DFT results

amorphous In2O3, In atom (neighbours O at 2.04, 2.11, 2.11, 2.14 and 2.17 Å; nearest metal In at 3.10 Å; 2.07 Å from the defect) at an O vacancy (charge +2; the missing O was bonded to 3 In; nearest metals In at 2.1 Å, In at 2.1 Å, In at 2.3 Å, In at 3.5 Å and In at 3.6 Å) by r2SCAN (remark: such values missed their lab check, which had only other elements; a learned potential made the glass; includes a lasting rearrangement of the glass) => nuclear quadrupole interaction constant C_Q(¹¹⁵In) 186 MHz, electric-field-gradient (EFG) asymmetry η 0.58
Cl at an interstitial site in amorphous In-Ga-Zn oxide (In:Ga:Zn = 1:1:2 at. ratio), charge -1, as a chloride ion, with Cl bonded to Zn at 2.42 Å, Zn at 2.57 Å, Zn at 2.78 Å, In at 2.90 Å by r2SCAN (remark: a learned potential made the glass) => highest harmonic LVM wavenumber of the defect in a rigid host 265 1/cm, Bader charge of that Cl -0.70 e
a free-standing (110) film of 7 cation layers cut from rock salt (Fm-3m) MgO, bare by LDA on r2SCAN+rVV10 geometries (remark: not checked against measurements) => surface formation energy (mean of both faces) 2.55 J/m^2, energy relative to the bulk rock salt (Fm-3m) phase 563.9 meV per cation, absolute vacuum-level difference between the two surfaces 0.00 eV
a free-standing (112) film of 8 cation layers cut from tetragonal (P42/nmc) Hf0.5Zr0.5O2, indexed on a 3.6 × 3.6 × 5.2 Å cell, Hf and Zr in alternate planes, with 3 HF taken up on each face per 37 Å² cell by LDA on r2SCAN+rVV10 geometries (remark: not checked against measurements; it may have no barrier to the lower form; rough, as the bare film leaves this phase; only metastable) => integral adsorption energy per HF, starting from the uncovered film (negative for exothermic uptake) -2.089 eV
alpha-MoSi2 in I4/mmm, Co on Mo's site by r2SCAN (remark: not checked against measurements) => lowest eigenvalue of the elastic dipole tensor (positive for lattice expansion) -7.1 eV, intermediate eigenvalue of the elastic dipole tensor (positive for lattice expansion) -2.8 eV, highest principal component of the elastic dipole tensor, P_max (positive for expansion of the host) -2.8 eV
gaseous IrF(CO)3⁻, doublet, anion of: tricarbonylfluoroiridium by ωB97X-D3(BJ) => distance between the iridium and fluorine atoms 2.020 Å, shortest distance from the central iridium atom to a ligand carbon atom 1.824 Å, center-to-ligand d_max(Ir–C) 1.921 Å, narrowest C–Ir–C angle 92 degrees, largest C–Ir–C bond angle 176 degrees, narrowest C–Ir–F angle 88 degrees
(22-41)/(22-41) symmetric tilt interface with common [1-100] axis between two grains of hcp Ru by r2SCAN (remark: not checked against measurements) => ideal work of separation 5.29 J/m^2
the reaction Cu(iPr-amd)* → Cu* + iPr-amd* on Al-terminated θ-CuAl2(001) precovered with 21.9 Cu per nm², 1.83 nm² cell, iPr-amd: N,N'-diisopropylacetamidinate by rev-vdW-DF2 (remark: the saddle has no imaginary mode on a rigid slab; the surface itself rearranges; counts from the reactant's rearranged layer; the layer is metastable) => stretched Cu-N bond length in the TS geometry (bond breaking) 2.80 Å, net QTAIM charge on the adsorbate in the transition state -0.43 e, zero-point vibrational energy correction to the forward reaction barrier -0.02 eV
Pd(111) with one Pd atom 2.3 Å below the surface replaced by Ru by BEEF-vdW on rescaled rev-vdW-DF2 geometries (remark: the same calculation in rev-vdW-DF2 missed its lab check on pure metals; magnetic, but relaxed without spin) => substitutional energy of Ru at the Pd site (μ_Ru and μ_Pd from the pure solids) 0.55 eV, E_seg (vs. equivalent site 4.5 Å deep, negative when this site is preferred) -0.05 eV
neutral N atom interacting with a neutral Na atom in vacuum, lowest electronic state found, relative to the separate atoms by scalar-relativistic r2SCAN (remark: not checked against measurements) => interatomic potential energy U(r) at r = 0.3 Å 844.8 eV, interatomic potential energy U(r) at r = 0.35 Å 591.6 eV, interatomic potential energy U(r) at r = 0.4 Å 420.3 eV, interatomic potential energy U(r) at r = 0.45 Å 303.1 eV, interatomic potential energy U(r) at r = 0.5 Å 221.4 eV, interatomic potential energy U(r) at r = 0.6 Å 123.5 eV
the gas-phase reaction Pd(CO)2 → Pd(CO) + CO by PBE0-D3(BJ) => initial-state Pd-C bond length for the ligand that is lost 1.925 Å, summed Wiberg-Mayer bond order to the departing ligand 0.76, relaxed force constant of the bond that breaks 209 N/m, Bader charge of the leaving ligand in the reactant -0.07 e, vertical bond dissociation energy, electronic energy only 156 kJ/mol
4H-SiC, Co(Si) defect, 4H polytype, hexagonal (h) Si site, charge -2, 3 unpaired electrons, no free-carrier scattering, averaged over directions by PBEsol (partly with r2SCAN force constants) + T-matrix and Boltzmann transport (remark: the same calculation in r2SCAN missed its lab check on dopants that give free carriers; the defect's scattering is probably a little low; leaves out scattering by the defect's spin or reorientation; from a small supercell, whose images affect the defect strongly) => lattice thermal conductivity κ_L (300 K, 1e17 defects/cm³) 424 W/mK, lattice thermal conductivity at 300 K for a defect concentration of 1 × 10¹⁸ cm⁻³ 410 W/mK, k_L (300 K, defect conc. 1e19 cm⁻³) 340 W/mK, lattice thermal conductivity κ_L (300 K, 1e20 defects/cm³) 199 W/mK, phonon thermal conductivity at 300 K and a defect density of 1 × 10²¹ cm⁻³ 91.8 W/mK
neutral Na atom interacting with a neutral Au atom in vacuum, lowest electronic state found, relative to the separate atoms by scalar-relativistic LDA (remark: not checked against measurements) => interatomic potential energy U(r) at r = 2 Å -1.585 eV, interatomic potential energy U(r) at r = 2.2 Å -2.575 eV
reaction Ni(tmeda)Cl2* + H* → Ni(tmeda)Cl* + HCl* on Ni/Si-terminated NiSi(111), tmeda: tetramethylethylenediamine by RPBE//rev-vdW-DF2 (remark: only an estimate, as no saddle converged; further bonds break past the saddle) => activation barrier with respect to the separately adsorbed reactants 1.41 eV
Si–F bond cleavage in SiF3-F by NH3 in aqueous solution, 3 further explicit waters, etchant at 1 mol/L, an alternative to the lowest path found, associative path by DLPNO-CCSD(T)/CBS//B3LYP-D4 plus ωB97M-V/SMD solvation (remark: this method missed its lab check; rough, as a constrained structure stands in for a saddle) => Gibbs free energy barrier at 25 °C (largest rise from the reactants or any preceding minimum) 82.8 kJ/mol
polar o-ZrO2 with 6.25% of the cations replaced by Y and 1.56% of the O sites left vacant as compensation, stress-free, one quasi-random Zr30Y2O63 cell, single domain, axis 1 the long one and 3 along the polarization as counted from fluorite by PBEsol (remark: not checked against measurements) => elastic constant C44 76 GPa, elastic constant C55 73 GPa, elastic constant C66 106 GPa
Sc:Hf0.5Zr0.5O2 in the antipolar Pbca phase, 18.8 cation% Sc, with compensating V_O on 4.69% of O sites, stress-free, one quasi-random Hf13Zr13Sc6O61 cell by r2SCAN+rVV10 => volume/cation 33.11 Å3
a free-standing (111) film of 3 cation layers cut from polar orthorhombic (Pca21) HfO2, polar axis c, 1×2 cell, with 1 × (O²⁻ added on the positive face and O²⁻ taken off on the negative face) per 90 Å² cell by one-shot HSE06 on r2SCAN+rVV10 orbitals and geometries (remark: this method missed its lab check; the k-mesh can miss a band edge) => bulk-referenced IP on the positive side of the polarization 8.24 eV, IE from the bulk valence band edge (P⁻ face) 8.03 eV
gaseous AlCl2(NC4H8), name: dichloro(pyrrolidino)aluminium by r2SCAN-D4//ωB97X-D3(BJ) (remark: this method's mean absolute error is over its lab check's limit) => vertical IP 8.50 eV
amorphous InGaZnO4 of low density (4.75 g/cm³), Ga atom (bonded to 4 O; 3.35 Å from the defect) at an O vacancy (charge 0; the missing O was bonded to 2 In and 1 Ga; nearest metals Ga at 1.4 Å, In at 1.7 Å, In at 2.3 Å, Ga at 3.3 Å and Zn at 3.8 Å) by r2SCAN (remark: such values missed their lab check; a learned potential made the glass) => C_Q(⁷¹Ga) 12.9 MHz, electric-field-gradient (EFG) asymmetry η 0.64
gas-phase dissociation RhCp(CO)(CNMe)⁺ → RhCp(CO)⁺ + CNMe, CNMe: methyl isocyanide by ωB97M-V//ωB97X-D3(BJ) (remark: not checked against measurements) => dissociation energy D_0 2.51 eV
amorphous In-Ga-Zn oxide (In:Ga:Zn = 5:1:3), O atom (bonded to 2 In and 2 Zn; 2.71 Å from the defect) at an O vacancy (charge +2; the missing O was bonded to 3 In and 1 Zn; nearest metals In at 2.3 Å, In at 2.7 Å, Zn at 2.7 Å, In at 2.8 Å and In at 3.4 Å) by r2SCAN (remark: such values missed their lab check; a learned potential made the glass; includes a lasting rearrangement of the glass; the sign means little, as η is near 1) => ¹⁷O quadrupolar coupling constant C_Q -1.90 MHz, electric-field-gradient (EFG) asymmetry η 0.99
ScAuGe in P63mc, #186, r2SCAN structure by LAK + Boltzmann transport with a constant mean free path (remark: not checked against measurements) => [ρ(B) − ρ(0)]/ρ(0) (orbital, B ⊥ J, mean of three axes, Bλ = 100 T nm) 1.3 %, [ρ(B) − ρ(0)]/ρ(0) (orbital, B ⊥ J, mean of three axes, Bλ = 1000 T nm) 69 %, orbital Δρ/ρ (B ∥ I, three-axis average, Bℓ = 100 T nm) 0.21 %, orbital Δρ/ρ (B ∥ I, three-axis average, Bℓ = 1000 T nm) 6.2 %
the gas-phase dissociative ionization e⁻ + HfCl3Br → HfCl3 + Br⁺ + 2 e⁻ by r2SCAN-D4//ωB97X-D3(BJ) (remark: not checked against measurements) => thermodynamic energy threshold E_thr at 0 K 16.39 eV